Calculated properties

## NaLiBe2As2 in P-3m1, (11-20) surface, 5.7 Å film
TASK results
electron affinity: 2.33 eV

## WMoCrC3(11-20) slab in P3m1, trigonal, film thickness 8.5 Å
HSE06 hybrid DFT results
work function: 4.40 eV

## In2Ga2Se3Te in Pm, monoclinic, free-standing 2D crystal, 3L
r2SCAN+D3(BJ) results
cleavage energy: 0.20 J/m2

## rutile-type ruthenium dioxide(110) slab, film thickness 12.6 Å
HSE06 hybrid DFT results
computed band gap: 0.00 eV
lab value: bulk RuO2 (rutile, P42/mnm): band gap = 0 eV (metallic, no gap)